Compound & Space group & System & Method & Remark & Result \\
\hline
Cs2K2ZnSb2 & R-3m & As substituting for Sb, 1 in 8 & r2SCAN+rVV10 & - & substitution energy 0.00 eV \\
La$_{2}$Pt$_{2}$SbP(11$\bar{2}$0) slab & P3m1 & 8.8 Å thick layer & SOGGA & - & ionization potential 3.80 eV \\
Nb$_{5}$Mo$_{3}$ & P4/mmm & neutral C$_{i}$, supercell size: 32 atoms & DFT-r2SCAN & - & density of states within about 0.4 eV of the Fermi level 0.779 states/eV per atom \\
Ga$_{4}$B$_{4}$P$_{5}$TeSb$_{2}$ & P1 & intermediate defect pair & DFT-r2SCAN & - & calculated widest gap near the Fermi level 0.603 eV; calculated gap between filled and empty levels 0.000 eV \\
Al$_{5}$BN$_{3}$As$_{3}$ & P3m1 & neutral V$_{N}$ (site 1 of 3), supercell size: 48 atoms & DFT-PBEsol & - & density of states within about 0.4 eV of the Fermi level 0.159 states/eV per atom \\
NaNdSe$_{2}$(11$\bar{2}$0) slab & R$\bar{3}$m & 6.3 Å thick layer & DFT-PBEsol & - & ionization potential 4.04 eV \\
Ge$_{2}$AlTaO$_{6}$ & - & 2D form & rSCAN & - & electron affinity 3.02 eV \\
Ni8In & I4/mmm & (110) surface, 10.7 Å film & DFT-r2SCAN & - & net magnetic moment 0.51 μB per atom \\
Y$_{2}$GeSb(001) slab & Cmcm & 4.1 Å thick layer & PET-OMAD-S (machine-learned potential) & - & surface energy 1.00 J/m² \\
AgAl(100) slab & P4/mmm & 7.1 Å thick layer & r2SCAN+SOC & doubtful: it includes the strain energy of another functional's geometry & surface energy 1.02 J/m² \\
Al$_{6}$P$_{2}$AsSb$_{3}$ & P3m1 & Sn$_{Sb}$ (site 1 of 3), 1 out of 12 & DFT-HSE06 & - & calculated gap between filled and empty levels 0.000 eV \\
Sr$_{2}$PtZn & P2$_{1}$/m & - & BEEF-vdW & - & density of states within about 0.2 eV of the Fermi level 0.547 states/eV per atom \\
Heusler TiPd2Al & Fm-3m & Sc substituting for Ti, 1 in 8 & HSE03 & - & density of states within about 0.4 eV of the Fermi level 0.551 states/eV per atom \\
PbCd$_{3}$SSe$_{3}$ & Pmm2 & Sn$_{Pb}$, 1 out of 4 & r2SCAN+rVV10 & doubtful: it includes the strain energy of another functional's geometry & substitution energy 0.56 eV \\
L12 VCo$_{3}$ & - & As$_{V}$, 1 out of 8 & r2SCAN+SOC & - & substitution energy 0.83 eV \\
Ni3AsS & Pmc21 & (010) surface, 12.9 Å film & DFT-HSE06 & doubtful: it includes the strain energy of another functional's geometry & surface energy 0.56 J/m² \\
W$_{2}$BC$_{2}$ & Imm2 & - & vdW-DF2 & doubtful: it includes the strain energy of another functional's geometry & energy of mixing from W2B3 and W2C3 in the Imm2 structure 165.2 meV/atom \\
Mg$_{4}$Au$_{2}$Ag$_{3}$ & P$\bar{3}$m1 & Hg$_{Ag}$ (14-fold site), 1 out of 12 & DFT-HSE06 & doubtful & density of states within about 0.4 eV of the Fermi level 0.230 states/eV per atom \\
SbVO4 & I41md & neutral V vacancy, 24-atom cell & DFT-r2SCAN & - & mean outward shift of the defect site's first shell of neighbours 0.155 Å; largest shift of a host atom 0.262 Å \\
γ′-Ni3Al & Pm-3m & (311) surface, 5.3 Å film & MACE-MPA-0 (machine-learned potential) & - & surface energy 2.50 J/m² \\
Ba$_{2}$PbB$_{6}$O$_{12}$ & R$\bar{3}$ & neutral V$_{O}$ (next to 1 B), 42-atom simulation cell, with respect to the elemental phases & r2SCAN+rVV10 & - & formation energy 6.24 eV \\
Rh$_{2}$NiAl$_{4}$(0001) slab & R$\bar{3}$m & 20.0 Å thick layer & DFT-r2SCAN & - & mean distance to the nearest neighbour 2.481 Å; distance between the film's outermost nuclei 18.21 Å; shortest distance between two atoms 2.451 Å \\
Y2Se3 & Fddd & - & SG4 & doubtful: it includes the strain energy of another functional's geometry & formation energy -1.86 eV per atom \\
Sr$_{2}$AgSn$_{5}$ & I4mm & neutral V$_{Sn}$ (8-fold site), 32-atom simulation cell, with respect to the elemental phases & MS-PBEl & doubtful: it includes the strain energy of another functional's geometry & formation energy 0.80 eV \\